{"formula": "α-cristobalite SiO2(101) with 4.9 single silanols per nm²", "case": "band of the Si-O stretch of O bonded to Al and Si (mixed with the Al-O stretch of O bonded to Al and Si; one mode per cell) at the reacting site after the step O-SiMe3* + AlCl3 → O-AlCl2* + SiMe3Cl (earlier: SiMe3(NMe2) binds at O-H and loses NMe2 as HNMe2), 1.6 nm² cell", "xc": "r2SCAN+rVV10", "remark": "such values missed their lab check in r2SCAN+rVV10; the product may have lower forms", "harm. freq. [cm⁻¹]": 1127, "harmonic wavenumber after deuteration (H → D) [cm⁻¹]": 1128}